Calculated properties

Au [Fm-3m], vacancy complexed with B in an interstitial position by RPBE (remark: not checked against measurements) => defect formation energy relative to the lowest-energy B site 0.26 eV